Calculated properties

When an inhibitor layer of pentanenitrile (bound by BuCN → C5H8N* + ½ H2) on clean (0001) facet of Ru (1.57 nm² supercell, coverage of 0.6 molecules/nm²) is calculated with r²SCAN+rVV10, the vacuum level relative to the Fermi level, E_vac − EF is 4.52 eV.
When an adsorbed layer of CHC on Si-terminated NbSi2(10-12) (cell cross-section 1.53 nm^2) is calculated with rev-vdW-DF2, the work function of the adsorbate-covered surface at 0.7 per nm² is 4.89 eV, the adsorbate Bader charge, averaged over the adlayer, at 0.7 adsorbates/nm² is -2.32 e, the work function of the adsorbate-covered surface at 2.6 per nm² is 4.57 eV, the adsorbate Bader charge, averaged over the adlayer, at 2.6 adsorbates/nm² is -2.17 e, the work function of the adsorbate-covered surface at 3.3 per nm² is 4.57 eV and the adsorbate Bader charge, averaged over the adlayer, at 3.3 adsorbates/nm² is -2.15 e.
When N adsorbed on clean Al(110), coverage 1.1 nm⁻² (0.90 nm^2 surface supercell) is calculated with r²SCAN+rVV10 (remark: this method missed its lab check on level shifts), the electronic work function is 4.16 eV and the change in work function from the unmodified surface is -0.02 eV.
When an adsorbed layer of CH3CH(CH2)CH3 on Al-terminated Al3Ta(110) (cell cross-section 1.4 nm^2) is calculated with rev-vdW-DF2, the work function of the adsorbate-covered surface at 0.7 per nm² is 4.13 eV, the adsorbate Bader charge, averaged over the adlayer, at 0.7 adsorbates/nm² is -0.74 e, the work function of the adsorbate-covered surface at 1.4 per nm² is 4.20 eV, the adsorbate Bader charge, averaged over the adlayer, at 1.4 adsorbates/nm² is -0.74 e, the work function of the adsorbate-covered surface at 2.2 per nm² is 4.27 eV and the adsorbate Bader charge, averaged over the adlayer, at 2.2 adsorbates/nm² is -0.73 e.
We ran PBEsol on rescaled r²SCAN geometries on an unsupported Ø 0.42 nm nanowire with [110] axial orientation, made of CoSi (cobalt monosilicide) (P2_13, cubic) (8 atoms/cell, cell formula Co4Si4) (remark: this method missed its lab check on elements' work functions; partly reconstructed from the ideal cut) and found that its electron work function is 4.51 eV.
We ran rev-vdW-DF2 on an adlayer of NO on Si-terminated CoSi2(111) (1.12 nm² cell) (remark: at best metastable in rev-vdW-DF2; a forced packing, past saturation) and found that its work function of the adsorbate-covered surface at 12.6 per nm² is 6.06 eV and its adsorbate Bader charge, averaged over the adlayer, at 12.6 adsorbates/nm² is -0.56 e.
When coherently strained Pt on Ta(110) (3 ML thick) is calculated with r²SCAN+rVV10, the work function, φ is 5.67 eV, the nearest-neighbour distance between first-layer atoms and substrate Ta atoms is 2.67 Å, the atoms-in-molecules (AIM) charge per atom of the first layer is -0.55 e, the magnitude of the topmost atomic layer's Hirshfeld magnetic moment per atom (spin only) is 0.24 μB and the d-band center of the top layer relative to the Fermi level is -2.08 eV.
We ran r²SCAN+rVV10 on coherently strained Pd on Rh(100) (3 ML thick) and found that its work function, φ is 5.22 eV, its nearest-neighbour distance between first-layer atoms and substrate Rh atoms is 2.73 Å, its atoms-in-molecules (AIM) charge per atom of the first layer is -0.03 e, its magnitude of the topmost atomic layer's Hirshfeld magnetic moment per atom (spin only) is 0.00 μB and its d-band center of the top layer relative to the Fermi level is -1.79 eV.
We ran rev-vdW-DF2 on NH on CsCl-type RuSi(110) with mixed Ru/Si termination (cell cross-section 0.97 nm^2) (remark: lies above a mixture of thinner and denser layers in rev-vdW-DF2) and found that its work function of the adsorbate-covered surface at 6.2 per nm² is 3.31 eV, its adsorbate Bader charge, averaged over the adlayer, at 6.2 adsorbates/nm² is -1.19 e, its work function of the adsorbate-covered surface at 8.2 per nm² is 2.58 eV and its adsorbate Bader charge, averaged over the adlayer, at 8.2 adsorbates/nm² is -1.23 e.
When a free-standing 1.18 nm thick (111) film of Al3Sc (Pm-3m) (5 atomic layers, with 3.5 H atoms/nm² adsorbed in an ordered layer on the top face) is calculated with RPBE on rescaled r²SCAN geometries (remark: this method missed its lab check on elements' work functions), the work function Φ averaged over both faces is 4.06 eV.
We ran r2SCAN meta-GGA on an unsupported Ø 0.48 nm nanowire with [0001] axial orientation, made of MoP (molybdenum monophosphide) (P-6m2, hexagonal) (4 atoms/cell, cell formula Mo2P2) (remark: this method missed its lab check on elements' work functions; partly reconstructed from the ideal cut; counted from a Fermi level inside its gap) and found that its electron work function is 3.78 eV.
When an unsupported Ø 1.06 nm nanowire with [100] axial orientation, made of Ta (elemental tantalum) (Im-3m, cubic) (16 atoms per unit cell) is calculated with r2SCAN meta-GGA (remark: this method missed its lab check on elements' work functions; magnetic here, unlike the bulk, perhaps spuriously), the electron work function is 4.04 eV.
When an unsupported Ø 0.49 nm nanowire with [110] axial orientation, made of CuAl2 (copper dialuminide) (I4/mcm, tetragonal) (11 atoms/cell, cell formula Al7Cu4) is calculated with PBEsol on rescaled r²SCAN geometries (remark: this method missed its lab check on elements' work functions; partly reconstructed from the ideal cut), the electron work function is 4.14 eV.
When Cl adsorbed on clean W(110), coverage 1.2 nm⁻² (0.85 nm^2 surface supercell) is calculated with r²SCAN+rVV10 (remark: this method missed its lab check on level shifts), the electronic work function is 4.76 eV and the change in work function from the unmodified surface is -0.18 eV.
We ran r²SCAN+rVV10 on initially bare NiAl(110), after adsorbing 26.0 F per nm² (0.92 nm² cell) (remark: a rebuilt layer, which a real surface needn't reach; this method missed its lab check on level shifts) and found that its electronic work function is 6.03 eV and its change in work function from the unmodified surface is 1.16 eV.
We ran rev-vdW-DF2 on PF3(ads) on Mo(110) (cell cross-section 1.12 nm^2) (remark: at best metastable in rev-vdW-DF2; a forced packing, past saturation) and found that its work function of the adsorbate-covered surface at 7.1 per nm² is 5.63 eV and its adsorbate Bader charge, averaged over the adlayer, at 7.1 adsorbates/nm² is -0.32 e.